Computed values

formula & space group & system & method & remark & configurational energy (Cm ordering taken as zero) [meV atom⁻¹] \\
\hline
Ge2BiSbTe5 & P1 & P1 order with 33% unlike pairs & PBEsol & doubtful: the cells may differ in a second way, such as a distortion that only some of them made, so their differences needn't come from the stated change & -2.369 \\
ZnCd$_{3}$S$_{3}$Se & P1, #1 & ordered P1 structure with 46% unlike-atom pairs & SevenNet-0+D3(BJ) (machine-learned potential) & - & 0.243 \\